Calculated properties

| compound | space group | case | theory | defect formation enthalpy ΔH_f [eV] |
|---|---|---|---|---|
| YbNi4P2 | P42/mnm | neutral phosphorus-site vacancy, 28-atom cell, from the pure elements | r2SCAN | 3.43 |